First-principles data

According to HSE06 on r2SCAN geometries, an H atom (of a hydroxyl; nearest O at 0.975 and 2.06 Å; its O has Ga at 1.92 Å (which has 4 O), In at 2.22 Å (6 O)) at interstitial H (charge -1; as a hydroxyl; nearest metals Ga at 2.4 Å, Zn at 2.7 Å, In at 2.7 Å, Ga at 2.9 Å and Ga at 3.0 Å) in amorphous InGaZnO4 (remark: such values missed their lab check, which had only other elements; a learned potential made the glass; metals trap two of the electrons, and in HSE06 such forms are almost never as stable as charge +1; includes a lasting rearrangement of the glass) has a ²H QCC (C_Q) of 0.269 MHz and a quadrupolar asymmetry of 0.08.